Simulation summary

DFT (r2SCAN) run on AlCo2Ge (Fm-3m, #225) finished: largest atomic moment = 0.80 μB, magnetisation = 0.34 T, size of the spin polarisation at Fermi level = 43 %, lead of parallel spins over the best other order = 54 meV per magnetic atom
DFT (r2SCAN) run on PtNi2Co3 (C2/m, #12) finished: largest atomic moment = 2.00 μB, magnetisation = 1.26 T, size of the spin polarisation at Fermi level = 68 %, lead of parallel spins over the best other order = 22 meV per magnetic atom
r2SCAN+rVV10 run on ZrCl2 (P-1, #2) finished: largest atomic moment = 0.17 μB, magnetisation = 0.00 T, lead of parallel spins over the best other order = -43 meV per magnetic atom
DFT (PBEsol) run on Co3Fe3B2Sb (P4_2/mcm, #132) finished: largest atomic moment = 2.13 μB, magnetisation = 1.01 T, size of the spin polarisation at Fermi level = 21 %, lead of parallel spins over the best other order = 36 meV per magnetic atom
DFT (r2SCAN) run on Lu3La2Na (P-3m1, #164) finished: largest atomic moment = 0.09 μB, magnetisation = 0.00 T, size of the spin polarisation at Fermi level = 0.00 %
hybrid DFT (HSE06) run on CoNd2O4 (I4/mmm, #139) (remark: 4f moments left out) finished: largest atomic moment = 2.51 μB, magnetisation = 0.00 T, lead of parallel spins over the best other order = -91 meV per magnetic atom
r2SCAN+U run on NiTi(PO4)2 (P21/c) (remark: the magnetic order is undecided) finished: largest atomic moment = 1.69 μB, magnetisation = 0.00 T, lead of parallel spins over the best other order = -2 meV per magnetic atom
DFT (r2SCAN) run on Fe2C (Pnnm) (remark: the magnetic order is undecided) finished: largest atomic moment = 1.94 μB, magnetisation = 1.58 T, size of the spin polarisation at Fermi level = 67 %, lead of parallel spins over the best other order = 3 meV per magnetic atom [observed: Fe2C (χ, C2/c): saturation moment per atom = 1.17 μB]
r2SCAN+U run on Sc3FeNiLi3O8 (P2, #3) (remark: the magnetic order is undecided) finished: largest atomic moment = 3.40 μB, magnetisation = 0.15 T, lead of parallel spins over the best other order = -64 meV per magnetic atom
DFT (r2SCAN) run on Pt2Co3Fe (P4/mmm, #123) finished: largest atomic moment = 2.97 μB, magnetisation = 1.46 T, size of the spin polarisation at Fermi level = 56 %, lead of parallel spins over the best other order = 43 meV per magnetic atom
DFT (r2SCAN) run on Mn3GaN (Cmcm) finished: largest atomic moment = 3.21 μB, magnetisation = 0.55 T, size of the spin polarisation at Fermi level = 21 %, lead of parallel spins over the best other order = -87.1 meV per magnetic atom [observed: Mn3GaN (cubic, Pm-3m): ordered moment = 2.34 μB (for Mn, 4.2 K)]
DFT (r2SCAN) run on Tc7Np4Ge6 (Im-3m, #229) finished: largest atomic moment = 2.88 μB, magnetisation = 0.32 T, size of the spin polarisation at Fermi level = 44 %, lead of parallel spins over the best other order = 67 meV per magnetic atom
DFT (r2SCAN) run on BiRu2O6 (P-31m) finished: largest atomic moment = 1.29 μB, magnetisation = 0.00 T, lead of parallel spins over the best other order = -39 meV per magnetic atom
r2SCAN0 run on Ba24HgZr5O36 (P-3) finished: largest atomic moment = 0.34 μB, magnetisation = 0.02 T
r2SCAN+U run on GeWO4 (Cmmm, #65) finished: largest atomic moment = 0.85 μB, magnetisation = 0.00 T, lead of parallel spins over the best other order = -282 meV per magnetic atom
DFT (r2SCAN) run on NaBi7Cu7TcO8Se8 (Pm) (remark: the magnetic order is undecided) finished: largest atomic moment = 2.41 μB, magnetisation = 0.08 T, size of the spin polarisation at Fermi level = 100 %
r2SCAN+U run on TaFeO4 (P2/c, #13) finished: largest atomic moment = 4.02 μB, magnetisation = 0.00 T, lead of parallel spins over the best other order = -16 meV per magnetic atom [observed: TaFeO4 (P42/mnm): ordered moment = 2.96 μB (for Fe, 77 K)]
DFT (r2SCAN) run on Ta7HfO20 (P1, #1) (remark: the magnetic order is undecided) finished: largest atomic moment = 0.57 μB, magnetisation = 0.03 T, lead of parallel spins over the best other order = 0.0 meV per magnetic atom
DFT (r2SCAN) run on Pd2Fe3Mn3Zr4 (P-6m2, #187) finished: largest atomic moment = 3.39 μB, magnetisation = 0.81 T, size of the spin polarisation at Fermi level = 9 %, lead of parallel spins over the best other order = 5 meV per magnetic atom
r2SCAN+rVV10 run on Cu6YCa7O12Cl4 (Amm2, #38) finished: largest atomic moment = 0.39 μB, magnetisation = 0.00 T, size of the spin polarisation at Fermi level = 0.00 %
r2SCAN+rVV10 run on La8Ba (P-3, #147) (remark: the magnetic order is undecided) finished: largest atomic moment = 0.14 μB, magnetisation = 0.00 T, size of the spin polarisation at Fermi level = 0.00 %, lead of parallel spins over the best other order = 2 meV per magnetic atom
DFT (r2SCAN) run on Al8Pd4Ce (I4/mmm, #139) (remark: the magnetic order is undecided) finished: largest atomic moment = 0.96 μB, magnetisation = 0.00 T, size of the spin polarisation at Fermi level = 0.00 %
DFT (r2SCAN) run on GaCo2Pa (Fm-3m, #225) finished: largest atomic moment = 1.31 μB, magnetisation = 0.38 T, size of the spin polarisation at Fermi level = 68 %, lead of parallel spins over the best other order = 130 meV per magnetic atom
DFT (r2SCAN) run on TcWK4Sb2F24 (Pmmm, #47) (remark: the magnetic order is undecided) finished: largest atomic moment = 1.71 μB, magnetisation = 0.07 T